DFT results

Formula; Space group; Theory; Formation energy [eV per atom]
MgHfN₂; I4₁/amd, No. 141; SG4; -1.53
BaInAlTe₄; P4/nbm, No. 125; PBEsol; -0.81
RbIF; I4/mmm, No. 139; AM05; -1.96
ordered Mg₀.₂₅Zn₀.₇₅Se₀.₂₅Te₀.₇₅; R3m, No. 160; r²SCAN; -0.78